First-principles data

Crystal, Case, Method, Remark, Result
lone sodium atom on a free-standing one-layer 1H-WS2 membrane with a top-side S vacancy dimer, -, RPBE on r2SCAN+rVV10 geometries, the same calculation in r2SCAN+rVV10 missed its lab check, "maximum binding energy over all sites, relative to the free atom (positive = bound) 1.73 eV; transition-state energy for penetration relative to the free atom 6.00 eV; energy at the most stable site relative to an adatom on the pristine sheet -1.31 eV; transition-state energy for passing through the sheet, relative to an adatom on the pristine sheet 6.41 eV"
Pca2_1 Hf0.5Zr0.5O2 (111) slab in vacuum (5 cation layers), "polarization along c, alternating Hf and Zr planes, 2 F⁻ adsorbed on the positive surface and as many O replaced by F on the negative surface per 45 Å² cell", r2SCAN on r2SCAN+rVV10 geometries, not checked against measurements, E(parent bulk) − E(monoclinic P21/c bulk) 54.6 meV per cation
clean Mo(110), "C atom (in C4F4; bonded to C and F, and to 3 Mo of the surface) of reacted hexafluorobutadiene (split into C4F4 (on Mo) and 2 × F (on Mo)), θ = 0.89 nm⁻²", r2SCAN ΔSCF on r2SCAN+rVV10 geometries, not checked against measurements; other products may be lower, C 1s binding energy shift with respect to C bound to 2 F and another C in gaseous C4F6 (adsorbate-free surface's work function added) -6.18 eV; initial-state contribution to the C 1s core-level shift relative to C bonded to 2 F and C in gas-phase C4F6 (work function of the adsorbate-free surface added) -2.60 eV; final-state contribution to the C 1s core-level shift relative to C bonded to 2 F and C in gas-phase C4F6 after adding the work function of the adsorbate-free surface -3.58 eV
GaMe3 adsorbed on a free monolayer of WSe2, "molecular adsorbate, areal density 0.66 nm⁻²", HSE06-D3//r2SCAN+rVV10, not checked against measurements, Ead (negative values indicate attraction to the surface) -0.78 eV